First-principles data

r2SCAN run on Ni2P on top of 4H-SiC(000-1) finished: interface energy = 1.42 J/m²
r2SCAN run on ScCu2Ga on top of Si(110) finished: interface energy = 0.46 J/m²
r2SCAN run on Hf2Ni on top of c-BN(001) finished: interface energy = 2.66 J/m²
r2SCAN run on Co2Si on AlN(000-1) finished: interface energy = 2.65 J/m²